Calculated properties

Formula & Space group & Functional & Heat of formation [eV/atom] \\
\hline
Bi2 Ca1 Na4 & P2$_{1}$/m, no. 11 & HSE06+D3 & -0.62 \\
Bi8 Cu2 Li1 Sb1 & P3m1, no. 156 & r2SCAN+rVV10 & -0.01 \\